First-principles data

Formula & Case & Theory & Remark & Shortest edge of the pseudocubic cell [Å] & Middle edge of the pseudocubic cell [Å] & Longest edge of the pseudocubic cell [Å] \\
\hline
monoclinic (P21/c) HfO2 with Ca on 3.12% of the cation sites and compensating vacancies on 1.56% of the O sites & clamped to the polar phase's (111) plane at -1% biaxial strain, in its own lowest orientation, one quasi-random Hf31CaO63 cell & r²SCAN & not checked against measurements; the monoclinic phase is strongly distorted & 5.053 & 5.164 & 5.387 \\
t-Hf0.5Zr0.5O2:Y (P42/nmc) with 6.25% Y on the cation sublattice and 1.56% charge-compensating V_O on the O sublattice & clamped to the polar phase's (111) plane at -3% biaxial strain, in its own lowest orientation, one quasi-random Hf15Zr15Y2O63 cell & LDA & not checked against measurements; the tetragonal cell is distorted, and is tetragonal only on average & 5.032 & 5.049 & 5.120 \\
layer-ordered Zr-doped m-HfO2 (P21/c, 50% of cations, consecutive cation planes filled in turn normal to the polar phase's a direction) & stress-free, Hf16Zr16O64 cell & PBEsol & - & 5.112 & 5.194 & 5.283 \\
Pbcn-phase HfO2 with Sr substituting 3.12% of the cations, compensated by O vacancies at 1.56% of O sites & clamped to the polar phase's (001) plane at -1% biaxial strain, in its own lowest orientation, one quasi-random Hf31SrO63 cell & PBEsol & not checked against measurements & 4.973 & 5.188 & 5.625 \\
tetragonal (P42/nmc) HfO2 doped with La on 6.25% of the cation sites, with compensating vacancies on 1.56% and uncompensated vacancies on 1.56% of the O sites & stress-free, one quasi-random Hf30La2O62 cell & HSE06 & not checked against measurements; the tetragonal cell is distorted, and is tetragonal only on average & 5.122 & 5.122 & 5.166 \\
vacancy-compensated Gd-doped Pca2₁ Hf0.5Zr0.5O2, Gd on 6.25% of cation sites and vacancies on 1.56% of O sites & clamped to the polar phase's (111) plane at 0% biaxial strain, in its own lowest orientation, one quasi-random Hf15Zr15Gd2O63 cell & LDA & not checked against measurements & 5.018 & 5.052 & 5.207 \\
O-deficient, Ga-doped monoclinic ZrO2 (P21/c), 6.25% of cation sites holding Ga and 1.56% of O sites empty for charge neutrality & clamped to the polar phase's (111) plane at +1% biaxial strain, in its own lowest orientation, one quasi-random Zr30Ga2O63 cell & r2SCAN+rVV10 & not checked against measurements & 4.951 & 5.110 & 5.282 \\
monoclinic (P21/c) ZrO2 with N on 3.12% of the anion sites and compensating vacancies on 1.56% of the O sites & clamped to the polar phase's (001) plane at 0% biaxial strain, in its own lowest orientation, Zr32O61N2 cell & PBEsol & not checked against measurements & 5.054 & 5.252 & 5.302 \\
Pbcn-phase HfO2 with Al substituting 6.25% of the cations, compensated by O vacancies at 1.56% of O sites & stress-free, one quasi-random Hf30Al2O63 cell & r2SCAN+rVV10 & not checked against measurements & 4.892 & 5.171 & 5.657 \\
monoclinic (P21/c) ZrO2 with Ce on 12.5% of the cation sites, with the dopants clustered on neighbouring sites & stress-free, Zr28Ce4O64 cell & r²SCAN & - & 5.218 & 5.245 & 5.401 \\
monoclinic (P21/c) HfO2 with Sr on 6.25% of the cation sites and compensating vacancies on 3.12% of the O sites & stress-free, one quasi-random Hf30Sr2O62 cell & r²SCAN & not checked against measurements & 5.151 & 5.188 & 5.339 \\
antipolar orthorhombic (Pbca) Hf0.5Zr0.5O2 with Si on 6.25% of the cation sites & stress-free, one quasi-random Hf15Zr15Si2O64 cell & r²SCAN & not checked against measurements & 5.009 & 5.078 & 5.207 \\
Ca:ZrO2 in the antipolar Pbca phase, 3.12 cation% Ca, with compensating V_O on 1.56% of O sites & clamped to the polar phase's (111) plane at +1% biaxial strain, in its own lowest orientation, one quasi-random Zr31CaO63 cell & r²SCAN & not checked against measurements & 5.084 & 5.136 & 5.304 \\
vacancy-compensated Y-doped Pca2₁ ZrO2, Y on 6.25% of cation sites and vacancies on 1.56% of O sites & clamped to the polar phase's (001) plane at 0% biaxial strain, in its own lowest orientation, one quasi-random Zr30Y2O63 cell & PBEsol & not checked against measurements & 5.066 & 5.099 & 5.265 \\
Gd,Ge-codoped m-HfO2 (P21/c), 12.5% Gd and 6.25% Ge per cation site, compensating V_O on 3.12% of O sites & stress-free, one quasi-random Hf26Gd4Ge2O62 cell & PBEsol & not checked against measurements; a more distorted form of the stress-free monoclinic phase is lower & 5.135 & 5.168 & 5.340 \\
t-Hf0.5Zr0.5O2:Sc (P42/nmc) with 6.25% Sc on the cation sublattice and 1.56% charge-compensating V_O on the O sublattice & clamped to the polar phase's (001) plane at -3% biaxial strain, in its own lowest orientation, one quasi-random Hf15Zr15Sc2O63 cell & r²SCAN & not checked against measurements & 4.899 & 5.099 & 5.233 \\